Q: What does r2SCAN give for Fe5Co6Ge (Immm, #71)?
A: The shear modulus is 113 GPa and the modulus of elasticity is 285 GPa.

Q: What does a fit to the RPA's screening (on r2SCAN's bands) give for Sr6N3I2Br (P-3m1, #164)?
A: The inverse screening length is 1.24 Å⁻¹.

Q: What does rev-vdW-DF2 give for SiTe (P-3m1, #164)?
A: The density is 4.63 g/cc, the energy relative to competing phases is 83 meV per atom and the density of states at the Fermi level is 0.09 per eV per atom.

Task: estimate the Meep, on r2SCAN with the gap of HSE06 result for AgHgAsO4 (Fdd2, #43).
Answer: extinction ratio of the wire grid at 248 nm 10.2 dB and transmittance of the wire-grid polariser at a wavelength of 248 nm 66 %

Q: What does r2SCAN give for Th3Ni3Sn4(321) (I-43d, #220) (spin-unpolarized)?
A: The surface formation energy is 1.27 J m-2.

Task: estimate the r2SCAN0, of the electrons alone, at long wavelengths result for PdB2O4 (I-42d).
Answer: optical birefringence 0.030 and refractive index 1.874

Task: estimate the HSE06 result for Ruddlesden–Popper SrNd2Al2O7 (remark: 4f levels left out).
Answer: calculated band-gap energy 4.72 eV

Q: What does r2SCAN give for LiLa2Ni4Ge3 (P-4m2, #115)?
A: The density is 7.23 g/cc, the energy relative to competing phases is 5 meV per atom, the cohesive energy of the solid is 4.56 eV atom⁻¹ and the density of states at the Fermi level is 0.71 per eV per atom.